crystal, space group, system, method, remark, result
hydroxyl-covered monoclinic HfO2(-111) with OH densities of 2.3 nm⁻² (terminal) and 2.3 nm⁻² (bridging), -, "C atom (in C9H17HfN2O3; bonded to H, 2 C and Hf; one of 5 alike) of the adsorbed product of the step O-Hf(C5H5)(NMe2)2* + O3 → O-Hf(C5H5)(NMe2)(NMeCH2-OOOH)* (earlier: HfCp(NMe2)3 binds at O-H and loses NMe2 as HNMe2), surface concentration Γ = 0.76 nm⁻²", PBEsol ΔSCF on r2SCAN+rVV10 geometries, not checked against measurements; the product may have lower forms, "C 1s BE shift from gas-phase CpHf(NMe2)3 (reference atom: C bonded to H, 2 C and Hf) -0.23 eV"
α-cristobalite SiO2(101) surface with 4.9 single silanol groups per nm², -, "C atom (in a molecule with no bond to the surface; bonded to H and 2 C; one of 3 alike) of intact adsorbed pyridine, surface concentration Γ = 0.61 nm⁻²", r2SCAN ΔSCF on r2SCAN+rVV10 geometries, not checked against measurements, "core-level C 1s binding-energy shift (relative to C bonded to H and 2 C in gaseous pyridine, 1.39 and 1.39 Å from its heavy neighbours) 0.09 eV; initial-state part of the C 1s shift (relative to C bonded to H and 2 C in gaseous pyridine, 1.39 and 1.39 Å from its heavy neighbours) 0.72 eV; final-state (screening) part of the C 1s shift (relative to C bonded to H and 2 C in gaseous pyridine, 1.39 and 1.39 Å from its heavy neighbours) -0.63 eV"
bare α-Al2O3 (0001) substrate, -, "C atom (in CH3; bonded to 3 H, and to Al of the surface) of reacted SiHMe3 (split into C2H7Si (on Al and O) and CH3 (on Al)), surface concentration Γ = 0.73 nm⁻²", HSE06 ΔSCF on r2SCAN+rVV10 geometries, not checked against measurements; other products may be lower, core-level C 1s binding-energy shift (relative to C bonded to 3 H and Si in gaseous SiHMe3) -1.80 eV
bare (100)-oriented silicon surface with asymmetric dimers in a primitive (2×2) pattern, -, "C atom (in C5H7O; bonded to O and 2 C) of reacted acetylacetone (enol) (split into C5H7O (on Si) and OH (on Si)), surface concentration Γ = 0.85 nm⁻²", PBEsol ΔSCF on r2SCAN+rVV10 geometries, "not checked against measurements; other products may be lower; less sure, as electrons probably drifted into a level that the hole pulls down", "C 1s CLS (ref. C in gas-phase acacH, bonded to O and 2 C, heavy-neighbour distances 1.25, 1.43 and 1.50 Å) -1.62 eV"
uncovered (111) face of rhodium, -, "C atom (bonded to O and 2 C, and to Rh of the surface; C-O 1.40 Å, C-C 1.44 to 1.50 Å, C-surface Rh 2.12 Å) of intact adsorbed acetylacetone (enol), surface concentration Γ = 1.01 nm⁻²", PBEsol ΔSCF on r2SCAN+rVV10 geometries, not checked against measurements, "core-level C 1s binding-energy shift (relative to C bonded to O and 2 C in gaseous Hacac, 1.31, 1.38 and 1.49 Å from its heavy neighbours, after adding the adsorbate-free surface's work function) -1.77 eV"
"Ru(0001), with a quarter layer of O in hcp hollows (2×2)", -, "C atom (in C14H17Ru; bonded to H, 2 C and Ru, and to Ru of the surface) of the adsorbed product of the step Ru(EtCp)2 → C14H17Ru* + H* (Ru(EtCp)2 dissociates at a C-H bond of an ethyl's CH3), coverage 0.99 per nm²", PBEsol ΔSCF on r2SCAN+rVV10 geometries, not checked against measurements; the product may have lower forms, "C 1s binding energy shift relative to C bonded to H, 2 C and Ru in gas-phase Ru(EtCp)2 (1.43, 1.43 and 2.18 Å from its heavy neighbors), with the adsorbate-free surface's work function added -0.05 eV"
O(2×1)/Mo(110) with threefold-hollow adsorption at θ_O = 0.5, -, "C atom (bonded to H and 2 C; C-C 1.39 to 1.46 Å) of intact adsorbed MgCp2, surface concentration Γ = 0.89 nm⁻²", PBEsol ΔSCF on r2SCAN+rVV10 geometries, "not checked against measurements; partly dissociated, with a bond stretched by over 18%", "core-level C 1s binding-energy shift (relative to C bonded to H, 2 C and Mg in gaseous MgCp2, after adding the adsorbate-free surface's work function) -0.91 eV"
SiO2-covered 4H-SiC(11-20), -, C atom (bonded to 3 Si at 1.79 to 1.81 Å; 0.0 Å from the defect's centre; 0.8 Å into the 4H-SiC from the interface) at a C dangling bond (backed by three Si) (charge -1; 0.8 Å into the 4H-SiC from the interface) in a stack, HSE06 ΔSCF, atoms' shifts narrowly missed their lab check; one small model of the interface, defect-induced shift in the C 1s binding energy of the same atom -2.37 eV
bare non-crystalline InGaZnO4, -, "C atom (bonded to 2 H, C and Zn) of intact adsorbed ZnEt2, surface concentration Γ = 0.86 nm⁻²", HSE06 ΔSCF on r2SCAN+rVV10 geometries, "not checked against measurements; one small patch, and a learned potential made the glass; at best metastable, as a reacted form is lower", "core-level C 1s binding-energy shift (relative to C bonded to 2 H, C and Zn in gaseous ZnEt2) -0.15 eV"
C, Fd-3m, "Ge on C's site next to N on C's site, charge -1, atom: C with 3 C at 1.51 to 1.52 Å and 1 Ge at 1.84 Å, 1.8 Å from the defect", PBEsol ΔSCF on r2SCAN geometries, such values missed their lab check, change in carbon 1s binding energy from its perfect-crystal value -2.00 eV
"AlN(0001), with NH2 on three in four of the top Al atoms and NH3 on the rest", -, "C atom (in C5HF6O2, which has no bond to the surface; bonded to O and 2 C; one of 2 alike) of reacted hexafluoroacetylacetone (enol) (split into C5HF6O2 (with no bond to the surface) and H (on N)), coverage 1.00 per nm²", r2SCAN ΔSCF on r2SCAN+rVV10 geometries, not checked against measurements; the slab has an unscreened polarization field; other products may be lower, "ΔE_B(C 1s) vs. C bonded to O and 2 C in Hhfac(g) (heavy-neighbor distances 1.23, 1.43 and 1.54 Å) -3.55 eV; initial-state part of the C 1s shift (relative to C bonded to O and 2 C in gaseous Hhfac, 1.23, 1.43 and 1.54 Å from its heavy neighbours) -2.46 eV; final-state (screening) part of the C 1s shift (relative to C bonded to O and 2 C in gaseous Hhfac, 1.23, 1.43 and 1.54 Å from its heavy neighbours) -1.09 eV"
clean β-Si3N4(0001) surface, -, "C atom (bonded to 2 C and N) of intact adsorbed aniline, surface concentration Γ = 0.67 nm⁻²", HSE06 ΔSCF on r2SCAN+rVV10 geometries, "not checked against measurements; the surface is metastable, as it has a lower form", C 1s core-electron binding energy shift (ΔCEBE) relative to C bonded to N and 2 C in an isolated aniline molecule -0.18 eV
hydroxylated monoclinic ZrO2 (-111) facet with 4.5 μ-OH groups per nm², -, "C atom (bonded to O and 2 C, and to O of the surface) of intact adsorbed acetylacetone (enol), surface concentration Γ = 0.75 nm⁻²", PBEsol ΔSCF on r2SCAN+rVV10 geometries, "not checked against measurements; at best metastable, as a reacted form is lower; a bond of the surface opens", "C 1s CLS (ref. C in gas-phase acacH, bonded to O and 2 C, heavy-neighbour distances 1.25, 1.43 and 1.50 Å) 0.03 eV"
pristine RuAl(110), -, "C atom (bonded to 2 O and C, and to Ru of the surface) of intact adsorbed CF3COOH, surface concentration Γ = 1.00 nm⁻²", PBEsol ΔSCF on r2SCAN+rVV10 geometries, not checked against measurements, C 1s core-level shift relative to C bonded to 2 O and one C in gas-phase CF3COOH after adding the work function of the adsorbate-free surface -4.39 eV
uncovered (110) face of tungsten, -, "C atom (in C2H6Si; bonded to 3 H and Si) of the adsorbed product of the step SiMe3* → SiMe2* + Me* (earlier: SiMe3(NMe2) dissociates at its bond to NMe2), surface concentration Γ = 0.88 nm⁻²", PBEsol ΔSCF on r2SCAN+rVV10 geometries, not checked against measurements; the product may have lower forms, C 1s core-level shift vs. C bound to 3 H and Si in gas-phase DMATMS after adding the work function of the adsorbate-free surface -0.88 eV